DFT results

Task: estimate the SevenNet-l3i5 (machine-learned potential) result for MnNi₃Se₂S₂ in Cmm2.
Answer: ΔH_f -0.42 eV/atom

Q: What does DFT-LDA give for Cs₂SrS₂O₈ in R3̄m (remark: doubtful: it includes the strain energy of another functional's geometry)?
A: The ΔH_f is -2.39 eV/atom.